{"formula": "monoclinic U₂O₃Cl₄", "sg": "C2/m, monoclinic", "xc": "r2SCAN+rVV10", "distance to the next valence band of its spin [eV]": 0.02}
{"formula": "alpha-CrF4", "sg": "P42/mnm", "xc": "HSE", "computed least direct gap [eV]": 3.49}
{"formula": "trigonal arsenic monoselenide (AsSe)", "sg": "P3̄m1, trigonal", "xc": "r2SCAN+rVV10", "permittivity at 633 nm (ε1)": 25, "permittivity at 633 nm (ε2)": 37}
{"formula": "orthorhombic titanium tritelluride (TiTe₃)", "sg": "Cmcm, orthorhombic", "xc": "r2SCAN+rVV10", "mean interband ε2 from 800 to 2500 nm": 16}
{"formula": "trigonal AlMn₈Hf₃", "sg": "P3m1, trigonal", "xc": "r²SCAN", "states at Fermi level with spin-orbit coupling [per eV per atom]": 0.63, "cohesive energy with spin-orbit coupling [eV/atom]": 4.13}
{"formula": "orthorhombic Ag₃PdBa₄", "sg": "Pmm2, orthorhombic", "xc": "r²SCAN", "interband ε2 (0.5 eV)": 24, "interband ε2 (0.75 eV)": 17, "interband ε2 (1 eV)": 18, "interband ε2 (1.25 eV)": 17, "interband ε2 (1.5 eV)": 16, "interband ε2 (2 eV)": 10}
{"formula": "monoclinic InNa₄SbO₆", "sg": "C2, monoclinic", "xc": "r²SCAN", "gap slope with pressure [meV/GPa]": 59.3, "computed gap slope with log volume [eV]": -5.20, "computed least direct gap slope with log volume [eV]": -5.28, "hydrostatic bulk modulus [GPa]": 87.6}
{"formula": "triclinic C₂₀H₁₅Br₂NO", "sg": "P1̄, triclinic", "xc": "r2SCAN+rVV10", "electrons per atom (filled shells, N 2p)": 3.7, "band centre from the valence band top (filled shells, N 2p) [eV]": -6.13, "electrons per atom (filled shells, Br 4p)": 5.0, "band centre from the valence band top (filled shells, Br 4p) [eV]": -2.68}